1. AlFeMn (I4mm, tetragonal), (1 1 0) surface, 9.4 Å thin film: HSE12 density of states within about 0.2 eV of the Fermi energy 0.166 states/eV per atom, spin polarization around the Fermi energy 70.86 %, max. atomic spin moment ms 3.683 Bohr magnetons
2. ZnBeS2 (Pmn21, orthorhombic): sX-LDA CBM effective mass 0.37 m0
3. Mo2Ti5C7 (R-3m, rhombohedral): PET-OMAD-S (machine-learned potential) Hill shear modulus 151.6 GPa, polycrystalline Young's modulus (Hill) 384.5 GPa, elastic stiffness constant C11 474.1 GPa, elastic stiffness constant C12 157.5 GPa, elastic stiffness constant C13 195.8 GPa, elastic stiffness constant C33 443.9 GPa
4. W6NbCN6 (P3m1, trigonal): DFT-PBEsol formation energy from the elements -0.45 eV atom⁻¹
5. Ga4SeS3Te2 (Cm, monoclinic): DFT-r2SCAN mean bond length at the Se site for 3-fold coordination 2.451 Å, mean bond length at the S site for 3-fold coordination 2.333 Å
6. Fe2Pd3Ni, (100) film, about 12 Å thick ({112} on the underlying tetragonal axes), with Mn for the outermost Fe: DFT-r2SCAN calculated energy gap 0.00 eV
7. HgAg3Au3Mg2 (Cm, monoclinic): DFT-PBEsol density of states within about 0.4 eV of the Fermi energy 0.276 states/eV per atom
8. Rb2RhCo2S4 (Fmmm), (110) surface, 4.9 Å film: DFT-r2SCAN electron affinity 2.46 eV